{"compound": "Bi₂Se₃", "space_group": "P2₁/m, #11", "system": "(100) surface plane, 7.2-Å-thick slab", "method": "HSE", "calculated smallest direct gap [eV]": 1.756, "experiment": "bulk Bi2Se3 (tetradymite, R-3m): band gap = 0.27 eV (298 K)"}
{"compound": "Hf₃Ru₂Pd", "space_group": "P4/mmm, #123", "method": "GGA-PBEsol", "lowest optical phonon at the zone centre (negative if imaginary) [cm⁻¹]": 64.72}